DFT results

formula  symmetry  functional  result
La8AsP3Se4  R-3m, #166  r2SCAN+rVV10  La-5d N(EF) per eV per La atom 0.62; La-4f N(EF) per eV per La atom 0.10; As-4s N(EF) per eV per As atom 0.001; As-4p N(EF) per eV per As atom 0.074; P-3p N(EF) per eV per P atom 0.063; Se-4p N(EF) per eV per Se atom 0.065
GaV2N  P6_3/mmc, #194  DFT-r2SCAN  ε′(633 nm) 4.6; imaginary part of the dielectric function at 633 nm 21
MnCaCl6  C2, #5  r2SCAN+U+rVV10 shifted to the HSE06 gap  n(0) 2.01; optical dielectric constant 4.04; index of refraction at 589 nm 2.25; Δn (long-wavelength limit) 0.020; birefringence at 589 nm 0.031; threshold energy for direct absorption of 1 per micrometer 2.31 eV
In7AuLa2  P4mm, #99  DFT-r2SCAN  density of states at the Fermi level 0.28 per eV per atom
PdCo2  I4/mmm, #139  DFT-r2SCAN  EFG tensor eigenvalue Vzz for Co 0.82 ×10²¹ V/m²; η of the EFG at Co 0.00; absolute value of eQV_zz/h at the cobalt nucleus 8.35 MHz; highest NQR transition frequency for Co 1.79 MHz; EFG tensor eigenvalue Vzz for Pd 2.34 ×10²¹ V/m²; η of the EFG at Pd 0.00
Pt5CaP2  Immm, #71  DFT-r2SCAN  Pt–P nearest-neighbor distance 2.25 angstrom; Ca–P nearest-neighbor distance 3.12 angstrom
YbGeBr4  P2/m, #10  r2SCAN+rVV10  Yb 5d PDOS per atom integrated over occupied states 1.0; occupied Yb 5d band center relative to the valence band maximum -5.36 eV; Yb 4f PDOS per atom integrated over occupied states 13.9; occupied Yb 4f band center relative to the valence band maximum -0.10 eV; Ge 4s PDOS per atom integrated over occupied states 1.9; occupied Ge 4s band center relative to the valence band maximum -8.58 eV
RuCoMn2  Imm2, #44  DFT-r2SCAN  magnetic moment per atom 0.00 Bohr magnetons per atom
Ag4Br3Cl  Pmmn  r2SCAN+rVV10  energy separation ΔE to the next valence band 0.00 eV
ZrMnRu2  P4/mmm  DFT-r2SCAN  dip position in the reflection spectrum 670 nm; R at the reflectance dip 51 %
BaAg3Cd2  P6/mmm  DFT-r2SCAN  EFG tensor eigenvalue Vzz for Cd -6.67 ×10²¹ V/m²; η of the EFG at Cd 0.00
SnGa2FeO6  P1, #1  r2SCAN+U  modulus of rigidity (G) 71.9 GPa; elastic modulus 192 GPa; negative ratio of transverse to axial strain 0.33; ρ_calc 6.42 g/cm^3; incompressibility K 189 GPa; universal elastic anisotropy index 0.57
Ga5CuMo2  P-4m2, #115  DFT-r2SCAN  Cu–Ga nearest-neighbor distance 2.59 angstrom; shortest Ga–Ga distance 2.59 angstrom; Mo–Ga nearest-neighbor distance 2.61 angstrom
MoP  P-6m2  DFT-r2SCAN  worst-axis ρ0λ 12.9 ×10⁻¹⁶ Ω m²
Rh3PtSi2  Pmc21  DFT-r2SCAN  cell volume per atom 13.5 Å3/atom
Ba4KAs3O  I4/mcm, #140  r2SCAN+rVV10  mean Bader charge on potassium atoms 0.72 e; mean Bader charge on barium atoms 1.31 e; mean Bader charge on arsenic atoms -1.51 e; mean Bader charge on oxygen atoms -1.44 e